DFT results

r2SCAN run on 12.3 C/nm² at the interface of two hcp Ru(0001) crystals, listed from the bottom up, close-packed rows parallel (remark: this method missed its lab check; an idealized interface) finished: work of separation (at the weakest cut) = 4.59 J/m²
r2SCAN+rVV10 run on wurtzite GaN with 41.7% Sc on the cation sublattice, (0001) film at 0% biaxial strain, one quasi-random Ga28Sc20N48 cell, lowest unconstrained path found for polarization reversal in 48 formula units finished: volume per cation site (at the transition state) = 25.29 Å³, c/a ratio (at the transition state) = 1.578, calculated band gap (at the transition state) = 2.71 eV
PBEsol ΔSCF on r2SCAN+rVV10 geometries run on monoclinic HfO2(-111) hydroxylated to 2.3 bridged and 2.3 terminal OH groups/nm², Si atom (bonded to 3 H, and to O of the surface) of intact adsorbed SiH4, coverage 0.76 per nm² (remark: not checked against measurements) finished: core-level Si 2p3/2 binding-energy shift (relative to Si bonded to 4 H in gaseous SiH4) = -1.23 eV
ωB97M-V//PBE0-D3(BJ) run on gas-phase reaction Cu(acac)2 → Cu(acac) + acac, acac: acetylacetonato (remark: not checked against measurements) finished: bond dissociation enthalpy at 298 K = 292.8 kJ/mol, Gibbs energy of reaction at 298 K and 1 bar = 232 kJ/mol, Gibbs energy of reaction at 500 K and 1 bar = 188 kJ/mol, Gibbs energy of reaction at 700 K and 1 bar = 145 kJ/mol